Computed values

| Crystal | System | Method | Remark | Result |
|---|---|---|---|---|
| restructured form of amorphous InGaZnO4 with OH, subsequently with OH swapped for Br at 6.9/nm² | recoil ejection of InBr from the surface, kick along the outward normal to the group InBr as a whole, which has 3 In-O and 2 In-Br bonds to the surface and whose In lies 1.83 Å below the highest atom, 1.16 nm² cell at 0 K | r²SCAN molecular dynamics | not checked against measurements; may be off, as the trajectory didn't conserve energy well; it passes close to another atom; a learned potential made the glass; the threshold for a recoil of one of its atoms alone could be quite different | threshold kick energy for the In to escape as InBr2 8.66 eV |
| fluorinated monoclinic HfO2(-111), with 18.3 F per nm² | recoil ejection of HfF from the surface, kick along the outward normal to the group HfF as a whole, which has 3 Hf-O and 4 Hf-F bonds to the surface and whose Hf lies 1.78 Å below the highest atom, 1.31 nm² cell at 0 K | r²SCAN molecular dynamics | not checked against measurements; it probably comes clear as an ion, and the cost of making it neutral is counted; may be off, as the trajectory didn't conserve energy well; the threshold for a recoil of one of its atoms alone could be quite different | threshold kick energy for the Hf to escape as HfF3 13.5 eV |